A hydrogen interstitial in SrGa2S4 (Cccm, no. 66) was studied in the study of a defect in DD-RSH-CAM (on r²SCAN's structures), where its defect acceptor level above the VBM (DD-RSH-CAM) equals 3.03 eV, its DD-RSH-CAM energy separation between the deepest defect level and the nearer of the VBM and CBM equals 1.72 eV and its donor ionisation energy E_CBM − E_D from the DD-RSH-CAM hybrid functional equals 1.72 eV.

Na3Si5B3O16 (P63, no. 173) was studied in DFT (r2SCAN), where its net magnetization equals 0.00 μB per atom.

ZrW2 (Fd-3m) was studied in DFT (r2SCAN), where its mass per unit volume equals 13.71 g/cm^3, its ΔE vs. competing phases equals -135 meV per atom, its cohesive energy of the solid equals 7.34 eV/atom and its electronic density of states at the Fermi level N(E_F) equals 0.39 per eV per atom. Experimentally, it has a density of 14.31 g/cm³ (Cu2Mg type).

Within PET-MAD corrected by r²SCAN, by classical dynamics, Cs3PdH5 (P4/mbm) (remark: an upper limit) is found to have a log10 H self-diffusivity (or upper limit) in MD simulations with a DFT-corrected force field at T = 600 K and 2% H-site vacancy concentration of -7.92 cm²/s and a log σ_ion (or upper bound) for H at T = 600 K and 2% H-site vacancy concentration of -3.11 log₁₀ of S/cm.

Cs2Rb3Sc5O10 (C2/m, no. 12) was studied in r²SCAN+rVV10, where its mass per unit volume equals 4.99 g/cm^3, its ΔE vs. competing phases equals 35 meV per atom and its cohesive energy of the solid equals 5.64 eV/atom.

Within hybrid DFT (HSE06), Cd2ZnS3 (Cmc21, no. 36) is found to have a theoretical min. direct gap of 2.54 eV.

Ca2Y3Au4 (I4/mmm, no. 139) was studied in r²SCAN+rVV10, where its mass per unit volume equals 8.43 g/cm^3, its ΔE vs. competing phases equals 42 meV per atom, its cohesive energy of the solid equals 4.42 eV/atom and its electronic density of states at the Fermi level N(E_F) equals 0.64 per eV per atom.

Nb6Mo3O18(SeO3)4(SeO4)2 (C2, no. 5) was studied in DD-RSH-CAM, where its theoretical E_g (DD-RSH-CAM) equals 5.50 eV.

La2ThTe3 (Immm, no. 71) was studied in r²SCAN+rVV10, where its volume per atom equals 32.7 Å^3/atom.

The (100) surface of ZrAs (Fm-3m) was studied in r²SCAN+rVV10, where its surface energy γ equals 0.86 J m-2.

Within DFT (r2SCAN), interstitial oxygen in LuCu2InO4 (Pnnm, no. 58) is found to have a binding energy of an extra oxygen atom to the host lattice of 0.97 eV, a change in cell volume induced by one extra oxygen atom of 1.7 Å^3, a M_tot(host cell + one O atom) − M_tot(host cell) of 2 Bohr magnetons and an absolute value of the volume change upon addition of a single oxygen atom of 1.7 Å^3.

Within DFT (PBE), SrAu3Ge (P4/nmm, no. 129) is found to have a ΔE_f of -0.53 eV/atom.

the Si(O)(O)–Si dimer bearing H3C on the left and OH on the right (+1% applied strain) was studied in VASP (PBE, half hole), where its O 1s BE shift equals -0.12 eV and its Si 2p core-level shift of the left atom equals 2.16 eV.

Within r²SCAN+rVV10, Na3YBr6 (P21/c, no. 14) is found to have a mass per unit volume of 3.69 g/cm^3, a ΔE vs. competing phases of 7 meV per atom and a cohesive energy of the solid of 3.59 eV/atom.

Within Quantum ESPRESSO (PBE), 20 µm of 3C-BP, doped to 2e15 cm⁻³ is found to have a reverse bias at breakdown of 489 V, an electron drift velocity v_d at breakdown of 1.34 10⁷ cm/s and a hole ionization threshold of 2.90 eV.

Pt2NiAl (I4/mmm, no. 139) was studied in DFT (r2SCAN), where its maximum local moment m_max equals 0.81 Bohr magnetons, its saturation magnetic polarisation J_s equals 0.00 T, its unsigned degree of spin polarisation at E_F equals 0.0 % and its min(E_non-FM) − E_FM equals -19.4 meV per magnetic atom.